First-principles data

crystal	case	method	remark	result
CHF2* → CF2* + H* on Rh(111)	-	rev-vdW-DF2	this method missed its lab check	activation energy from the adsorbed reactant 0.35 eV
reaction Ru(Me-amd)(CO)2* → Ru(Me-amd)(CO)* + CO* on Ru(10-11)	Me-amd: N,N'-dimethylacetamidinate	RPBE//rev-vdW-DF2	-	activation energy from the adsorbed reactant 0.19 eV
the reaction Mo(N(CH3)2)2* → Mo(CH3NCH2)(N(CH3)2)* + H* on Mo(321)	-	optB88-vdW//rev-vdW-DF2	the same calculation in rev-vdW-DF2 missed its lab check	activation energy from the adsorbed reactant 0.57 eV
cyclo[C(CH3)(NCH3)N(CH3)SiH]* → SiHC(CH3)(NCH3)2* on Ir(111)	-	rev-vdW-DF2	this method missed its lab check; a bond is so stretched that an adsorbate may be little more than its pieces; only an estimate, as no saddle converged; a reactant or product has no intact minimum; further bonds break past the saddle	activation energy from the adsorbed reactant 1.17 eV
cyclo[CH(SiCl2)CHCHCHCH](a) → Cp(a) + SiCl2(a) step on a NiSi2(111) slab with Si termination	-	RPBE//rev-vdW-DF2	a much lower path may exist	activation energy from the adsorbed reactant 1.49 eV
CO2* → CO* + O* on Ni/Si-terminated NiSi(111)	-	optB88-vdW//rev-vdW-DF2	the same calculation in rev-vdW-DF2 missed its lab check	activation energy from the adsorbed reactant 0.53 eV; energy of the activated complex relative to the reactant in the gas phase -0.41 eV
reaction Ti(N(CH3)2)* → Ti(CH3NCH2)* + H* on Si-terminated C54-TiSi2(111)	-	RPBE//rev-vdW-DF2	the barrier may be too low, as DFT didn't follow the whole path	activation energy from the adsorbed reactant 1.21 eV
the reaction Al(CH3CH(CH2)CH3)I2* → AlI2* + CH3CH(CH2)CH3* on Al-terminated γ-TiAl(110)	-	RPBE//rev-vdW-DF2	only an estimate, as no saddle converged	activation energy from the adsorbed reactant 0.34 eV; energy of the activated complex relative to the reactant in the gas phase -0.50 eV